PaTiBr₆ [C2/m, No. 12] by r2SCAN+U+rVV10 -> formation energy from the elements -1.58 eV atom⁻¹
ScAgZn14 [Amm2] by r²SCAN -> formation energy from the elements -0.04 eV atom⁻¹
CuPt₂RhO₆ [Cmmm, No. 65] by r²SCAN -> formation energy from the elements -0.67 eV atom⁻¹
KMoP₂O₇ [P2₁/c, No. 14] by r2SCAN+U -> formation energy from the elements -2.48 eV atom⁻¹
Co₂NiGa₄ [I4/mmm, No. 139] by r²SCAN -> formation energy from the elements -0.22 eV atom⁻¹
Li3CuCl6 [Cmc21] by r²SCAN -> formation energy from the elements -1.38 eV atom⁻¹
RbNa₂GaO₃ [Cmcm, No. 63] by r²SCAN -> formation energy from the elements -1.79 eV atom⁻¹
MgPuO₄ [P2₁/c, No. 14] by r2SCAN+U -> formation energy from the elements -2.74 eV atom⁻¹
NbVPt₁₄ [P4/mmm, No. 123] by r²SCAN -> formation energy from the elements -0.35 eV atom⁻¹
PtAu3In2 [C2/m] by r²SCAN -> formation energy from the elements -0.24 eV atom⁻¹
Zr₄ZnGa [P4/mcc, No. 124] by r²SCAN -> formation energy from the elements -0.35 eV atom⁻¹
Y4Ga12Ge [Im-3m] by r²SCAN -> formation energy from the elements -0.47 eV atom⁻¹